HCl adsorbed on Cu(100), with half a layer of Cl in fourfold hollows (c(2×2)), undissociated, 0.99 molecules/nm² by rev-vdW-DF2 (remark: not checked against measurements) => adsorption energy (negative if bound) -0.15 eV
reaction MoCp(CO)2(NO)* → Mo(CO)2(NO)* + (Cp)* on Mo(110) precovered with 11.4 H per nm², in-plane cell area 1.75 nm² by harmonic transition-state theory on r2SCAN+rVV10//rev-vdW-DF2 (remark: the same calculation in rev-vdW-DF2 missed its lab check on clean surfaces' barriers; an adsorbed state may be short-lived; DFT didn't follow the whole path; may be too fast, as any rise to the separated fragments isn't counted) => log10 of the forward rate constant in s⁻¹ (200 °C) -35.1, log10 of the forward rate constant in s⁻¹ (300 °C) -26.6, log10 of the forward rate constant in s⁻¹ (400 °C) -20.6
CH2CHC* + O* -> CHCHC* + OH* on Rh (111) by harmonic transition-state theory on rev-vdW-DF2 (remark: this method missed its lab check on barriers) => log10 of the forward rate constant in s⁻¹ (200 °C, per site at unit coverages) 0.2, log10 of the forward rate constant in s⁻¹ (300 °C, per site at unit coverages) 2.5, log10 of the forward rate constant in s⁻¹ (400 °C, per site at unit coverages) 4.1, log10 of the backward rate constant in s⁻¹ (300 °C, per site at unit coverages) 4.6
amorphous In-Zn-O with In:Zn = 1:2, In atom (bonded to 6 O; 2.56 Å from the defect) at interstitial H (charge -1; as a hydroxyl; nearest metals In at 2.6 Å, Zn at 2.7 Å, In at 2.8 Å, Zn at 2.8 Å and Zn at 2.9 Å) by HSE06 on r2SCAN geometries (remark: such values missed their lab check, which had only other elements; a learned potential made the glass; metals trap two of the electrons, and in HSE06 such forms are almost never as stable as charge +1; includes a lasting rearrangement of the glass) => quadrupole coupling C_Q of ¹¹⁵In -149 MHz
Co (P63/mmc), cleavage through a sheet of P on Co sites in the (0001) plane, 4.78 P per nm² or 1 per 4 primitive cells of the plane, neutral cell, cut between atomic planes 1.98 Å apart by r2SCAN+rVV10 on rescaled PBEsol geometries (remark: not checked against measurements) => relaxed work of separation (both faces together) 4.24 J/m²
gas-phase DI channel e⁻ + SnH3Cl → 2e⁻ + SnH2Cl⁺ + H by B2GP-PLYP-D3(BJ)//ωB97X-D3(BJ) (remark: not checked against measurements) => thermochemical threshold energy at 0 K 10.88 eV
the gas-phase dissociative electron attachment e⁻ + AlHEt2 → AlHEt + C2H5⁻ by r2SCAN-D4//ωB97X-D3(BJ) (remark: not checked against measurements) => thermochemical threshold energy at 0 K 3.38 eV
amorphous multicomponent oxide with In, Ga and Zn cations in a mole ratio of 2:1:1, O atom (bonded to 1 Ga and 2 Zn at 1.83 to 1.93 Å), pristine structure from quench run 3 by DFT-r2SCAN (remark: such values missed their lab check; a learned potential made the glass) => quadrupole coupling C_Q of ¹⁷O 4.89 MHz, field-gradient asymmetry η 0.30
the product complex of the gas-phase ligand exchange Ir(acac)(cod) + BH3 → IrH(cod) + BH2OC(CH3)(CHC(CH3)(O)), singlet; acac: acetylacetonate, cod: 1,5-cyclooctadiene by ωB97M-V//ωB97X-D3(BJ) (remark: not checked against measurements) => enthalpy at 298 K relative to the separated reactants -147.1 kJ/mol
6-atom Cu cluster on hydroxylated monoclinic HfO2(-111), with 2.3 terminal OH and 2.3 bridging OH per nm², lowest total energy among the structures sampled, no cluster-surface reaction by r2SCAN+rVV10 (remark: this method missed its lab check) => binding energy per atom against isolated adatoms (positive if bound) 1.29 eV, energy to detach one atom as an isolated adatom 1.41 eV, energy per atom relative to the bulk metal 1.43 eV, binding energy per atom against free atoms (positive if bound) 2.71 eV, energy to split into adsorbed clusters of 4 and 2 atoms 0.22 eV, energy to split into adsorbed clusters of 3 and 3 atoms 1.37 eV
hafnium orthosilicate (I4_1/amd, No. 141), point defect H(i), total magnetic moment 0 μB for q = +1 and 1 μB for q = 0 by DFT-HSE06 (remark: one charge is never the lowest (negative U)) => mass-weighted displacement ΔQ between the charge states (+1/0) 3.55 amu^½ Å, largest displacement of an atom between the charge states (+1/0) 0.78 Å
α-quartz silicon dioxide, Cu(i)-B(Si) pair, charge +1, spin 1/2, about C1 symmetry, nucleus: Si with 4 O at 1.58 to 1.65 Å, 2.78 Å from the atom with the most spin by DD-PBE0 on HSE06 geometries => net spin on the atom (in its Voronoi cell) 0.001 electrons
the aqueous cleavage of the Ge-Si bond of Ge(GeH3)(SiH3)(OH)-SiH3 (a cluster model of SiGe) by F⁻, 3 further explicit waters, etchant at 1 mol/L, direct path with no adduct by PBE0-D3(BJ)/SMD//B3LYP-D4 (remark: this method missed its lab check) => Gibbs energy of the reactant complex relative to the separated reactants (25 °C) 24.1 kJ/mol, Gibbs energy of the intermediate relative to the separated reactants (with the bond broken and a new group on the center, 25 °C) 139.3 kJ/mol, Gibbs energy of the second transition state relative to the separated reactants (H transfer, 25 °C) 137.8 kJ/mol, Gibbs energy of the product complex relative to the separated reactants (25 °C) 55.4 kJ/mol
reaction intermediate of Ru(CH2CHCHCH2)(CO)2 + SiH2Cl2 → RuH(CH2CHCHCH2)(SiHCl2)(CO)2 (oxidative addition, gas phase), singlet, both breaking and forming bonds present by ωB97X-D3(BJ) => entropy at 298 K and 1 bar relative to the separated reactants -187.1 J/(mol K), total Hirshfeld charge on the first reactant's atoms 0.23 e
B3-type GaN with Er at 8.33% cation-site occupancy, zero pressure, one Ga44Er4N48 SQS by DFT-PBEsol (remark: not checked against measurements) => energy relative to the wurtzite phase 21.7 meV per formula unit
gas-phase protolysis MoCp(CO)2(NO) + N2H4 → Mo(NH2NH)(CO)2(NO) + CpH by transition-state theory with Eckart tunneling on r2SCAN-D4//ωB97X-D3(BJ) (remark: the same calculation in ωB97M-V missed its lab check on rates) => log10 of the rate constant in cm³ molecule⁻¹ s⁻¹ (100 °C, high-pressure limit) -28.2, log10 of the rate constant in cm³ molecule⁻¹ s⁻¹ (200 °C, high-pressure limit) -25.5, log10 of the rate constant in cm³ molecule⁻¹ s⁻¹ (300 °C, high-pressure limit) -23.7, log10 of the rate constant in cm³ molecule⁻¹ s⁻¹ (400 °C, high-pressure limit) -22.4
bare Si(111), with adatoms and rest atoms (2×2), Cl atom (in Cl3Hf; bonded to Hf; one of 3 alike) of reacted HfCl4 (split into Cl3Hf (on Si) and Cl (on Si)), at a coverage of 0.65/nm² by r2SCAN ΔSCF on r2SCAN+rVV10 geometries (remark: not checked against measurements; the real surface's full reconstruction is left out; other products may be lower) => core-level Cl 2p3/2 binding-energy shift (relative to Cl bonded to Hf in gaseous HfCl4) -2.76 eV, initial-state part of the Cl 2p3/2 shift (relative to Cl bonded to Hf in gaseous HfCl4) -0.82 eV, final-state (screening) part of the Cl 2p3/2 shift (relative to Cl bonded to Hf in gaseous HfCl4) -1.94 eV
O on Se's site in free-standing monolayer MoSSe (Janus 2H) by dielectric-dependent range-separated hybrid r2SCAN => most stable charge with Fermi level in mid gap 0.00 e, only stable charge 0.00 e
formation of MoBr4* and O* from MoOBr4* on the Mo/N-terminated β-Mo2N(001) slab by harmonic transition-state theory on RPBE//rev-vdW-DF2 (remark: the path may rise further; a much lower path may exist; only an estimate, as no saddle converged; further bonds break past the saddle) => log10 of the forward rate constant in s⁻¹ (200 °C) -6.5, log10 of the forward rate constant in s⁻¹ (300 °C) -3.1, log10 of the forward rate constant in s⁻¹ (400 °C) -0.8, log10 of the backward rate constant in s⁻¹ (300 °C, per site at unit coverages) -4.4, log10 of the reaction probability per collision from the gas (300 °C) 0.0
IrAl (Pm-3m, No. 221), free-standing wire, 0.8 nm across and running along [110],, 16-atom Al8Ir8 repeat unit, axial transport at 300 K by PBEsol on rescaled r2SCAN geometries (remark: not checked against measurements) => ballistic conductance (Fermi level shifted by -0.2 eV) 4.10 G₀, ballistic conductance (Fermi level shifted by -0.1 eV) 4.01 G₀, ballistic conductance (Fermi level shifted by +0.1 eV) 5.04 G₀, ballistic conductance (Fermi level shifted by +0.2 eV) 5.85 G₀
amorphous Si3N4 surface with 4.3 F atoms and 4.3 NH groups per nm², reaction F* + HfCp(NMe2)3 → NMe2* + Hf(C5H5)F(NMe2)2 (HfCp(NMe2)3 = (cyclopentadienyl)tris(dimethylamido)hafnium), A = 1.16 nm² per cell by rev-vdW-DF2//r2SCAN+rVV10 (remark: not checked against measurements; its edge-sharing tetrahedra may be unusually reactive; one patch of a glass that a learned potential made; the product isn't quite the equation's; the slab has a lower form) => reaction energy (from the separated reactants to the separated products) -0.63 eV
reaction of H2O2 with Si(OSiH3)3–OH (model compound for SiO2) in water that cleaves the Si–O linkage but not the reagent's O–O bond, plus 3 explicit H2O, etchant conc. 1 M, proceeding associatively by ωB97M-V/C-PCM//B3LYP-D4 (remark: this method missed its lab check; the change with temperature is unreliable) => log10 of the Eyring rate per bond in s⁻¹ (80 °C, 1 mol/L of etchant) -3.0
gas-phase dissociative electron attachment e⁻ + InMe(SiMe3) → In(SiMe3) + CH3⁻ by ωB97M-V//ωB97X-D3(BJ) (remark: not checked against measurements) => thermochemical threshold energy at 0 K 1.42 eV
unsupported (010) nanosheet comprising 7 cationic layers of m-Hf0.5Zr0.5O2 (P21/c), Hf and Zr ordered on alternating planes, unpassivated by r2SCAN+rVV10 (remark: the same calculation in HSE06 missed its lab check; the k-mesh can miss a band edge) => ionisation energy (from the bulk band edge, mean of both faces) 8.16 eV
bare (110) face of tungsten, reaction Hf(OtBu)4 → C16H35HfO4* + H* (by C-H scission; Hf(OtBu)4 = tetrakis(tert-butoxo)hafnium) at a full inhibitor layer of ethanol (bound by EtOH → C2H5O* + ½ H2; 6.7 per nm²), A = 1.48 nm² per cell by optB88-vdW//r2SCAN+rVV10 (remark: not checked against measurements; an unconfirmed saddle) => transition-state energy (relative to the separated reactants) 1.74 eV, activation barrier (from the adsorbed state) 2.85 eV, shift of the transition-state energy by the inhibitor (inhibited less uninhibited surface, each at its best site) 4.09 eV
cubic boron monoarsenide (F-43m, No. 216), interstitial Na diffusion, path: the lowest for long-range travel, charge +1 by DFT-HSE06 (remark: not checked against measurements) => lowest principal value of the saddle's elastic dipole less the ground state's orientation average (positive if it expands the crystal) -9.3 eV, middle principal value of the saddle's elastic dipole less the ground state's orientation average (positive if it expands the crystal) 9.0 eV, highest principal value of the saddle's elastic dipole less the ground state's orientation average (positive if it expands the crystal) 9.0 eV
MoO2F2 + SiH4 → MoH(O)(SiH3O)F2 (addition, gas phase) by ωB97M-V//ωB97X-D3(BJ) (remark: not checked against measurements) => reaction enthalpy at 298 K -44.5 kJ/mol, Gibbs energy of reaction at 100 °C and 1 bar 2.6 kJ/mol, Gibbs energy of reaction at 200 °C and 1 bar 16.2 kJ/mol, Gibbs energy of reaction at 300 °C and 1 bar 29.7 kJ/mol, Gibbs energy of reaction at 400 °C and 1 bar 43.2 kJ/mol
amorphous In-Zn oxide (In:Zn = 1:5), Zn atom (neighbours O at 1.91, 1.94, 1.99 and 2.00 Å; nearest metal Zn at 2.88 Å; 5.05 Å from the defect) at an O vacancy (charge +1; the missing O was bonded to 4 Zn; nearest metals Zn at 1.9 Å, Zn at 1.9 Å, Zn at 2.0 Å, Zn at 2.1 Å and Zn at 3.5 Å) by DFT-r2SCAN (remark: not checked against measurements; a learned potential made the glass; it may ionize in a larger cell; the isotropic part lacks core polarization; this form is never the stable one in HSE06) => isotropic ⁶⁷Zn hyperfine coupling 16.6 MHz, principal ⁶⁷Zn hyperfine value (smallest in size) 15.2 MHz, principal ⁶⁷Zn hyperfine value (middle in size) 15.8 MHz, principal ⁶⁷Zn hyperfine value (largest in size) 18.8 MHz
B3-type ZnO with Ca at 33.3% cation-site occupancy, zero pressure, one Zn32Ca16O48 SQS by DFT-PBEsol (remark: not checked against measurements) => energy relative to the wurtzite phase 37.8 meV per formula unit
N2 adsorbed on Ru(0001) precovered with 1.9 (EtCp) per nm², 1.59 nm² cell by RPBE//rev-vdW-DF2 (remark: the same calculation in rev-vdW-DF2 missed its lab check on clean surfaces) => adsorption energy (negative if bound) -0.17 eV
ruthenium monoaluminide (Pm-3m, No. 221), tensile loading in the [110] direction, uniaxial stress state by DFT-r2SCAN (remark: run without spin, though a magnetic state lies lower at the highest stress; past the first instability in r2SCAN) => transverse strain (along [001], at 17.5% tensile strain) -3.4 %, transverse strain (along [001], at 20% tensile strain) -3.5 %, transverse strain (along [001], at 22.5% tensile strain) -3.6 %, transverse strain (along [001], at 25% tensile strain) -3.7 %, transverse strain (along [001], at 27.5% tensile strain) -3.9 %, transverse strain (along [001], at 30% tensile strain) -4.0 %
scission of surface-bound Al(CH3)2F into surface-bound Al(CH3)F and CH3 on the Al/Rh termination of RhAl(110) by RPBE//rev-vdW-DF2 => activation barrier from the adsorbed reactant 0.06 eV, energy of the transition state relative to the gas-phase reactant -0.68 eV